| formula | case | theory | remark | s-orbital spin population in the atom's PAW sphere [electrons] | p-electron spin moment of the atom within its PAW sphere [electrons] | net spin of d character in the atom's projector augmented-wave sphere [electrons] |
|---|---|---|---|---|---|---|
| amorphous phase of InGaZnO4 (3 K/ps quench) | In atom (neighbours O at 2.05, 2.10, 2.15, 2.17 and 2.37 Å; nearest metal Ga at 3.03 Å; 4.1 Å from the defect) at an O vacancy holding one H (charge 0; as H on metal; the missing O was bonded to 1 In, 1 Ga and 1 Zn; nearest metals Zn at 1.7 Å, In at 2.0 Å, Ga at 2.4 Å, Ga at 3.4 Å and Ga at 3.6 Å) | LAK on r2SCAN geometries | a learned potential made the glass; this form is never the stable one in HSE06 | 0.001 | -0.001 | 0.000 |